Simulation summary

* zinc selenide ZnSe7 (C2): r2SCAN+rVV10 hot-electron polar optical phonon emission time 26.8 fs, power loss per hot electron to polar optical phonons 0.442 eV/ps, effective mass m* of hot electrons 0.930 mₑ, Pekar factor 1/ε_∞ − 1/ε_0 for hot-carrier cooling 0.0208